Computed values

r2SCAN run on Cu₃RhCa₂ [R3̄m], dilute Sc solute (remark: it replaces Ca; with a chemical potential of -0.38 eV for the replaced atom) finished: impurity solution energy relative to its pure element = -0.73 eV
r2SCAN+rVV10 run on ZnAg₂SiTe₄ [I4̄] finished: cell volume per atom = 29 Å3/atom
HSE06 run on InMg₂AgS₄ [I4̄2m], substitutional N on the S site (N_S) finished: trap level E_t − E_v (0/-) = 0.96 eV, trap depth E_c − E_t (0/-) = 1.86 eV
HSE06 run on MgSc2S4 [Fd-3m], S vacancy (remark: further charges may be stable) finished: trap level E_t − E_v (2+/0) = 2.34 eV, trap depth E_c − E_t (2+/0) = 0.29 eV
PBE0 run on HfZrO4 [Pc], Al on Zr's site next to Si on Hf's site, an ordered alloy (remark: some electrons of Al_Zr–Si_Hf(-2) may be the host's own; some electrons of Al_Zr–Si_Hf(-3) may be the host's own) finished: trap level E_t − E_v (2-/3-) = 5.65 eV
HSE06 run on Ba3NF3 [P21/m], (001) surface, ending in Ba over F, from the bulk band edges finished: E_vac − E_VBM = 3.0 eV
HSE06 run on zircon (ZrSiO₄), P-Al pair (P_Si–Al_Si) finished: E_bind (positive = bound) for Al_Si[0] + P_Si[+] -> (Al_Si-P_Si)[+] = 0.05 eV, E_bind (positive = bound) for Al_Si[-] + P_Si[+] -> (Al_Si-P_Si)[0] = 0.26 eV, E_bind (positive = bound) for Al_Si[-] + P_Si[-] -> (Al_Si-P_Si)[2-] = -0.17 eV
HSE06 run on bixbyite diindium trioxide, F-Ga pair (Fᵢ–Ga_In) (remark: Ga_In–F_i(+2) can rearrange into a lower defect; Ga_In–F_i can rearrange into a lower defect; F_i(+1) can rearrange into a lower defect; F_i can rearrange into a lower defect) finished: E_bind (positive = bound) for Fermi level at the host's own trapped hole's level = 0.38 eV
r2SCAN+rVV10 run on ZrIn₂F₆ [P3̄m1] finished: single-layer strain on separation from the parent crystal = 0.6 %, d_interlayer (bulk) = 6.37 Å, d_min (interlayer, atom to atom) = 3.43 Å
HSE06 run on (0001)-oriented AlFe₄VSi₂ surface [R3̄m], terminated by Al over Fe, from the bulk band edges finished: CBM depth below vacuum = 3.3 eV
HSE06 run on MgSe₂O₆F₂ [P3̄] finished: calculated monolayer band gap = 6.18 eV
r2SCAN with HSE06 band edges run on In₅RbS₈ [C2/m], substitutional Sn on the In site (Sn_In), Wyckoff position 2d (0, 0.5, 0.5), growth conditions most favorable for the defect (remark: further charges may be stable) finished: midgap formation energy = -0.22 eV
r2SCAN run on FePd5 [Cmmm], (110) surface, ending in half a plane of Fe over Pd finished: Fe magnetic moment (topmost sites, within atomic spheres) = 3.54 Bohr magnetons, Pd magnetic moment (topmost sites, within atomic spheres) = 0.32 Bohr magnetons
r2SCAN run on (001)-oriented Ir₅Sr₂B₄ surface [Fmmm], terminated by 2 Ir over Sr and, on the other side, terminated by Sr over 2 B finished: mean specific surface energy = 2.34 J m-2, mean direction-averaged surface stress (tensile positive) = 1.3 N/m
r2SCAN run on (100)-oriented Rh₂B surface [Pnma], terminated by B over Rh finished: surface relaxation Δz of the outer B atoms (relative to the slab center, outward positive) = -0.47 Å
HSE06 run on C12H22CaO14 [C2], (201) surface, ending in H (out of HO) over O, HO (out of H3O), H2C2, 2 H (out of H3O), HC2, O (out of HO) and O, from the bulk band edges finished: E_vac − E_VBM = 8.5 eV